Computed values

* Hf$_3$Zr$_3$GeBi$_2$ [P$\bar{6}$], 1 + 1 superlattice: PBEsol computed energy gap 0.00 eV
* NaLiPbGeBr6 [R3]: GAM mean atomic volume 34.8 Å^3/atom
* Co$_2$Nb [Fd$\bar{3}$m]: PBEsol+DMFT largest local d moment surviving at long times in the paramagnet 0.238 Bohr magnetons, highest instantaneous on-site magnetic moment of the d electrons 1.752 Bohr magnetons, mass enhancement m*/m 1.387
* Y2Co3RuSi4 [P-4m2]: PBEsol (remark: doubtful) maximum site-projected spin moment 0.106 Bohr magnetons